Simulation summary

- t-hafnium(IV) oxide, Co_i, chemical potentials referenced to the elemental phases: rev-vdW-DF2 with HSE06 band edges (remark: a lower state may be missing; not checked against measurements) formation energy with the Fermi level at midgap 3.41 eV, q minimizing the formation energy E_f(q) at EF = Eg/2 above the VBM 1 e
- MgZn7Se8 (F-43m), Br on Se's site, an ordered alloy, on the 16e site with 3 Zn + 1 Mg neighbours at a mean 2.47 Å, with the pure elements as reservoirs: HSE (remark: not checked against measurements) formation energy with the Fermi level at midgap 0.14 eV, q minimizing the formation energy E_f(q) at EF = Eg/2 above the VBM 1 e, ΔEf(q = +1) with the Fermi energy at the VBM -1.11 eV